DFT results

When MnCoAs4 (No. 10) is calculated with MACE-MPA-0 (machine-learned potential), the highest Γ-point phonon frequency of the simulation cell is 260.2 cm-1.
We ran HISS on SnPb4Se2Te3 (No. 160) and found that its calculated band-gap energy is 0.75 eV.
When Ag2HgGeTe4 (No. 121) is calculated with LAK (remark: doubtful: it includes the strain energy of another functional's geometry), the E_f is -0.10 eV/atom.
When SrAl2S4 (I422) is calculated with PBEsol, the V/N is 22.8 Å³ per atom.
When Y2LuAlO (P4/mmm) is calculated with HSE06, the density of states within about 0.2 eV of the Fermi energy is 0.547 states/eV per atom, the Voigt–Reuss–Hill shear modulus is 56.13 GPa, the Hill Young's modulus E_H is 138.6 GPa, the second-order elastic constant C11 is 156.1 GPa, the second-order elastic constant C12 is 33.36 GPa and the second-order elastic constant C13 is 56.94 GPa.
When Ba3SnTi2O9 (P-3m1) is calculated with SevenNet-0 (machine-learned potential), the Voigt–Reuss–Hill shear modulus is 93.85 GPa, the Hill Young's modulus E_H is 234.2 GPa, the second-order elastic constant C11 is 284.6 GPa, the second-order elastic constant C12 is 93.61 GPa, the second-order elastic constant C13 is 87.68 GPa and the second-order elastic constant C33 is 285.6 GPa.
When NaRbKAs (No. 216) is calculated with HSE06, the calculated min. direct gap is 0.539 eV.
We ran MACE-MPA-0+D3(BJ) (machine-learned potential) on Ca3MgO4 (No. 65) (+1.6% [001] uniaxial strain) and found that its elastic strain energy is 1.873 meV/atom and its uniaxial stress (tension positive) is 2.920 GPa.
We ran r2SCAN+D3(BJ) on LuH2I (No. 166) (remark: doubtful) and found that its softest optical mode frequency at q = 0 (negative if unstable) is 38.22 cm-1.
When WAlB4 (No. 191) is calculated with MS-PBEl, the density of states within about 0.2 eV of the Fermi energy is 0.345 states/eV per atom.
When Zr3In (No. 194) is calculated with PET-OMat-S (machine-learned potential), the E_f is -0.22 eV/atom.
When TiAgGa2 (No. 123) (keeping the ZrAgGa2 lattice) is calculated with PBEsol+DMFT, the largest long-lived d-shell local moment in the paramagnetic state is 0.236 μ_B, the largest unscreened (instantaneous) d-shell local moment is 1.676 μ_B and the quasiparticle mass enhancement 1/Z is 1.209.